DFT results

zinc-blende Si₀.₅Ge₀.₅, substitutional sodium on the silicon site (Na_Si), on 1 of 27 sublattice sites by PBEsol (remark: doubtful) → substitution energy 2.2 eV
hexagonal Mo₂WSe₂Te₄ [No. 187], substitutional arsenic on the tellurium site (As_Te) (site 2 of 2), on 1 of 16 sublattice sites by TM (remark: doubtful: it includes the strain energy of another functional's geometry) → substitution energy 0.8 eV
monoclinic BiInO₄ [No. 13], substitutional nitrogen on the oxygen site (N_O) (next to 2 Bi and 1 In), on 1 of 16 sublattice sites by r2SCAN → substitution energy 4.3 eV
wurtzite-stannite CZSiS, substitutional indium on the zinc site (In_Zn), on 1 of 4 sublattice sites by r2SCAN → substitution energy 1.7 eV
TiSn2Pt2Se10 [P3m1], Sb substituting for Pt (site 1 of 2), 1 in 6 by HSE06 (remark: doubtful: it includes the strain energy of another functional's geometry) → substitution energy 1.2 eV
monoclinic TiZr₅HfN₇ [No. 8], substitutional chlorine on the nitrogen site (Cl_N) (site 2 of 7), on 1 of 21 sublattice sites by HSE06 (remark: doubtful: it includes the strain energy of another functional's geometry) → substitution energy 3.0 eV
Ga4Al2P3Sb3 [Pm], Zn substituting for Ga (next to 1 P and 3 Sb), 1 in 8 by GAM → substitution energy 0.6 eV
rhombohedral Ni₅Mg₃O₈ [No. 166], substitutional palladium on the nickel site (Pd_Ni) (site 1 of 3), on 1 of 10 sublattice sites by r2SCAN (remark: not the ground state; doubtful: the cells may be in different spin or electronic states, so their differences needn't come from the stated change) → substitution energy 1.9 eV